Computed values

Calculations on Pm-3m BaZrO3(110) on R-3m LaSb5O12(10-14) with r²SCAN+rVV10 with HSE06 band edges yield a valence band discontinuity ΔEv (positive if higher in BaZrO3) of 0.626 eV and a conduction band discontinuity ΔEc (positive if higher in BaZrO3) of 0.601 eV.
With r2SCAN meta-GGA, we obtain for CdSe(0001) contacted by TaSi2 an areal energy density of the interface of 1.55 J m⁻².
With r2SCAN meta-GGA, we obtain for Cs3LiGe9 (cesium lithium germanide) (P4) a ΔEf of -0.2 eV per atom.
With r2SCAN meta-GGA, we obtain for PbMg2O4 (lead magnesium oxide) (Imma) a cell volume per atom of 12 A^3/atom.
With r²SCAN+rVV10, we obtain for Fm-3m KF(100) on Fm-3m BaSe(100) a work of separation per unit area of 0.325 J m⁻², a shortest interatomic distance across the interface of 2.81 Å and an interfacial dipole of -1.33 eV.
Calculations on the PbF2(110) (Fm-3m)/Rb2Se(110) (Fm-3m) interface, coincidence cell 2 with r²SCAN+rVV10 yield a work of separation per unit area of 0.707 J m⁻², a shortest interatomic distance across the interface of 2.75 Å and an interfacial dipole of 0.808 eV.
Calculations on the Ag3Sn(001) (Pmmn)/TeO3(10-11) (R-3c) interface with r²SCAN+rVV10 (remark: this method failed a lab check: work of separation) yield a work of separation per unit area of 2.21 J m⁻².
Calculations on Fm-3m Pt(111) on P63/mmc WSe2(0001) with r²SCAN+rVV10 with HSE06 band edges (remark: this method failed a lab check: a barrier's change between two metals on one substrate) yield an n-type Schottky barrier height of 0.879 eV and a p-type Schottky barrier height of 0.537 eV.
Calculations on the La2Zr2O7(110) (Fd-3m)/As2Se3(010) (P2_1/c) interface with r²SCAN+rVV10 yield a work of separation per unit area of 0.324 J m⁻², a shortest interatomic distance across the interface of 2.64 Å and an interfacial dipole of -0.152 eV.
With r²SCAN+rVV10, we obtain for Pt(001) on LaPO4(010) (monazite structure) an equilibrium interfacial distance d0 of 1.95 Å.
With r²SCAN+rVV10, we obtain for the Co2MnSi(211) (Fm-3m)/Ru5Si3(100) (Pbam) interface a work of separation per unit area of 4.98 J m⁻², a shortest interatomic distance across the interface of 2.25 Å and a work function of Co2MnSi minus that of Ru5Si3 of -0.289 eV.
Calculations on Pm-3m FeCo(110) on Pm-3m SrTiO3(110) with r²SCAN+rVV10 with HSE06 band edges (remark: this method failed a lab check: a barrier's change between two metals on one substrate) yield an n-type Schottky barrier height of 0.133 eV and a p-type Schottky barrier height of 3.20 eV.